Calculated properties

formula; space group; functional; result
Ag2BInS4; I-4; r2SCAN; formation energy -0.46 eV/atom
FeHfO6Pb2; Fm-3m; SevenNet-0 (machine-learned potential); "c11 107.0 GPa; c12 114.8 GPa; c44 54.02 GPa"